First-principles data

Q: What does WC give for Cd$_{6}$S$_{5}$Se [P$\bar{3}$m1, no. 164]?
A: The density of states within about 0.4 eV of the Fermi energy is 0.172 states/eV per atom.

Task: estimate the HSE06 result for ordered Sr$_{0.2}$Ca$_{0.8}$O [C2/m, no. 12] (ε$_{biax}$ = +1.6% in the (001) plane, all other strains zero).
Answer: calculated minimum direct energy gap 5.490 eV

Task: estimate the MACE-MPA-0 (machine-learned potential) result for Mg$_{2}$GeS$_{4}$ [I$\bar{4}$2m, no. 121].
Answer: volume 25 A^3/atom

Task: estimate the r2SCAN+D4 result for In$_{5}$N$_{4}$P [R3m, no. 160].
Answer: volume 17 A^3/atom

Task: estimate the LDA result for Na$_{2}$SiN$_{2}$ [C2/m, no. 12] (cell parameters taken from Na$_{2}$CN$_{2}$).
Answer: calculated minimum direct energy gap 1.404 eV

Q: What does RPA@r2SCAN give for Al$_{3}$TiRh$_{4}$ [P4/mmm, no. 123]?
A: The formation enthalpy is -1.0 eV per atom.

Q: What does PET-MAD-S 1.6 (machine-learned potential) give for FrRb$_{2}$Ag$_{3}$Sb$_{2}$ [R$\bar{3}$m, no. 166]?
A: The elastic constant C$_{44}$ is 12.14 GPa, the Poisson's ratio from the Hill-averaged bulk and shear moduli is 0.303, the polycrystalline longitudinal elastic wave velocity v$_{l}$ is 2.338 km/s, the S-wave velocity of the polycrystalline material is 1.244 km/s and the elastic Debye temperature θ$_{D}$ is 125.7 K.

Task: estimate the r²SCAN result for BaK2HfSe3S [P1] (remark: doubtful).
Answer: electron band mass 1.03 m_e

Q: What does TM give for SrAgSb [P$\bar{6}$m2, no. 187]?
A: The density of states within about 0.2 eV of the Fermi energy is 0.237 states/eV per atom and the avg. Fermi velocity v$_{F}$ is 3.816 10⁵ m/s.

Q: What does r2SCAN+rVV10 give for RuAuF$_{6}$ [R$\bar{3}$, no. 148] (remark: not the ground state)?
A: The max. atomic spin moment m$_{s}$ is 1.656 Bohr magnetons.

Q: What does PBEsol give for HfAs [R3m, no. 160]?
A: The density of states within about 0.2 eV of the Fermi energy is 0.210 states/eV per atom, the directionally averaged bare plasma frequency is 1.741 eV, the in-plane Drude plasma frequency is 1.830 eV, the Drude ħω_p (c-axis component) is 1.548 eV, the ⟨ρλ⟩ (orientational average) is 60.77 10⁻¹⁶ Ω m² and the in-plane ρλ product is 54.11 10⁻¹⁶ Ω m².

Q: What does MS1 give for Ga$_{3}$B$_{2}$P$_{5}$ [Imm2, no. 44]?
A: The directional harmonic mean hole mass ⟨1/m$_{h}$*⟩⁻¹ is 0.379 m_e.